Simulation summary

According to r²SCAN+rVV10, KBiSe2 in R-3m has a modulus of rigidity (G) of 23 GPa and an elastic modulus (E) of 57 GPa.
According to DFT (r2SCAN), CrFe3 in Pm-3m has a modulus of rigidity (G) of 37 GPa and an elastic modulus (E) of 102 GPa.
At the r²SCAN+U level, CsNiFeF6 in Imma shows a modulus of rigidity (G) of 33 GPa and an elastic modulus (E) of 84 GPa.
At the DFT (r2SCAN) level, AgAu5Ge in P4/mmm shows a modulus of rigidity (G) of 19 GPa and an elastic modulus (E) of 54 GPa.
According to DFT (r2SCAN), Mg2NiIrO6 in P21/c has a modulus of rigidity (G) of 77 GPa and an elastic modulus (E) of 199 GPa.
According to r²SCAN+rVV10, TeO2 in P212121 has a modulus of rigidity (G) of 34 GPa and an elastic modulus (E) of 76 GPa. Measurements on TeO2 (P41212) find a Young's modulus of 45 GPa. Measurements on TeO2 (amorphous) find a shear modulus of 20.6 GPa (298 K, ultrasonic).
At the DFT (r2SCAN) level, YCoNi in Imma shows a modulus of rigidity (G) of 35 GPa and an elastic modulus (E) of 96 GPa.
According to DFT (r2SCAN), Zr3ZnC in Pm-3m has a modulus of rigidity (G) of 95 GPa and an elastic modulus (E) of 233 GPa.
At the DFT (r2SCAN) level, V4W3Mo4 in C2/m shows a modulus of rigidity (G) of 98 GPa and an elastic modulus (E) of 261 GPa.
According to r²SCAN+rVV10, ruarsite (RuAsS) in P21/c has a modulus of rigidity (G) of 117 GPa and an elastic modulus (E) of 285 GPa.
According to DFT (r2SCAN), KCu4S4 in P-3m1 has a modulus of rigidity (G) of 24 GPa and an elastic modulus (E) of 65 GPa.
According to DFT (r2SCAN), Cu4ZnGe2S7 in Cc has a modulus of rigidity (G) of 37 GPa and an elastic modulus (E) of 97 GPa.